Simulation summary

According to the study of a defect (r2SCAN, along one configuration coordinate), Al on the Zr site in ordered Zr0.75Ti0.25O2 [I-42m, no. 121] has a full width at half maximum of the defect emission at 300 K of 0.67 eV and a total Huang-Rhys (HR) factor of the defect centre of 24.6.